Computed values

TiSnSe4 (P2/m), on the lattice of ZrSnSe4 by PBE+D3(BJ) → density of states at the Fermi level 0.291 states/eV per atom
Pb3Ge5 (Cm, No. 8) by RPBE → density of states at the Fermi level 0.196 states/eV per atom
Bi-V, at a pressure of 0.5 GPa by SCAN → density of states at the Fermi level 0.619 states/eV per atom, mean Fermi velocity ⟨v_F⟩ 14.12 10⁵ m/s
CoIrSi2 (Pmn21, No. 31) by GGA-PBE → density of states at the Fermi level 0.439 states/eV per atom
PbSiGe2 (P3m1, No. 156), at a pressure of 6 GPa by GGA-PBE → density of states at the Fermi level 0.211 states/eV per atom, mean Fermi velocity ⟨v_F⟩ 4.572 10⁵ m/s
NiSi2 (Fm-3m, No. 225) by GGA-PBE → density of states at the Fermi level 0.296 states/eV per atom, mean Fermi velocity ⟨v_F⟩ 7.028 10⁵ m/s, G_Hill 47.71 GPa, Hill Young's modulus E_H 128.7 GPa, C11 179.9 GPa, C12 121.9 GPa
Sn2Hf3Ge5 (R3m) by GGA-PBEsol → density of states at the Fermi level 0.107 states/eV per atom
WReS2Se2 (P-6m2, No. 187), uniaxial strain ∥ [1-100]: +2%, transverse dimensions constant by DFT-LDA → density of states at the Fermi level 0.440 states/eV per atom
TiZrN2 (P4/mmm, No. 123) by RPBE → density of states at the Fermi level 0.439 states/eV per atom, mean Fermi velocity ⟨v_F⟩ 7.097 10⁵ m/s
L11 CuNi by GGA-PBE → density of states at the Fermi level 0.778 states/eV per atom, mean Fermi velocity ⟨v_F⟩ 3.895 10⁵ m/s
ScZr3 (Pm-3m, No. 221), under +2.25% shear between [110] and [001] by DFT-LDA → density of states at the Fermi level 1.416 states/eV per atom, total energy per atom referenced to zero strain 1.708 meV atom⁻¹, shear stress τ 1.093 GPa
TaTi (Cmmm, No. 65), uniaxial [100] strain of -0.8% by r2SCAN meta-GGA → density of states at the Fermi level 1.666 states/eV per atom, mean Fermi velocity ⟨v_F⟩ 3.704 10⁵ m/s, total energy per atom referenced to zero strain 0.270 meV atom⁻¹, uniaxial stress σ (positive in tension) -0.636 GPa
Pt4SiGe3 (R3, No. 146), using the Co4SiGe3 cell parameters by r2SCAN meta-GGA → density of states at the Fermi level 0.213 states/eV per atom
Cd4CaSrSb4 (P-3m1, No. 164), +1% biaxial (0001) strain at constant perpendicular cell length by GGA-PBEsol → density of states at the Fermi level 0.021 states/eV per atom, total energy per atom referenced to zero strain 1.623 meV atom⁻¹, direction-averaged in-plane stress σ_ip (positive for tension) 1.064 GPa
FeMoPBi (P3m1) by WC → density of states at the Fermi level 0.885 states/eV per atom, mean Fermi velocity ⟨v_F⟩ 2.515 10⁵ m/s, electron spin polarization in an energy window around E_F -55.89 %, largest local spin magnetic moment μ_spin 1.391 μ_B
BAlAsSb (Pmm2, No. 25) by r²SCAN+rVV10 → density of states at the Fermi level 0.027 states/eV per atom